1. Ag9Cu in P2/m: HISS mean density of states in a window of roughly ±0.4 eV centred on E_F 0.212 states/eV per atom
2. ScZr2As in Cmcm, P(As) defect, 1 in 6: GGA-PBEsol mean density of states in a window of roughly ±0.4 eV centred on E_F 0.885 states/eV per atom
3. HfZrGe2As2 in P4mm, V(As)^{×} defect (9-fold site), 24-atom cell: r²SCAN mean density of states in a window of roughly ±0.4 eV centred on E_F 0.358 states/eV per atom
4. Mg2Ni3In in P63/mmc, V(Ni)^{×} defect, 36-atom cell: HISS mean density of states in a window of roughly ±0.4 eV centred on E_F 0.375 states/eV per atom
5. Ti6CO2 in Pnnm, V(Ti)^{×} defect (site 1 of 2), 36-atom cell: GGA-PBEsol mean density of states in a window of roughly ±0.4 eV centred on E_F 0.754 states/eV per atom
6. NbPdGe in P-62m, Nb(Pd)^{×} defect, 27-atom cell: MGGAC mean density of states in a window of roughly ±0.4 eV centred on E_F 0.601 states/eV per atom
7. YSi3 in I4/mmm: optB86b-vdW mean density of states in a window of roughly ±0.4 eV centred on E_F 0.366 states/eV per atom
8. BaPd3Ga4 in P4/mmm, Au substituting for Pd (8-fold site), 16.7% Au: SG4 mean density of states in a window of roughly ±0.4 eV centred on E_F 0.440 states/eV per atom
9. Zr2Nb2Ta4Si3Ge in I4mm: AM05 mean density of states in a window of roughly ±0.4 eV centred on E_F 0.463 states/eV per atom
10. delafossite PdCoO2, Rh(Pd) defect, 25% Rh: HISS mean density of states in a window of roughly ±0.4 eV centred on E_F 0.103 states/eV per atom
11. NbCrN in P4/nmm, neutral Nb vacancy, 24-atom cell: HSE12s mean density of states in a window of roughly ±0.4 eV centred on E_F 0.297 states/eV per atom
12. V3Ru in Cmcm, Ta(V) defect (site 1 of 2), 4.17% Ta: r²SCAN mean density of states in a window of roughly ±0.4 eV centred on E_F 0.658 states/eV per atom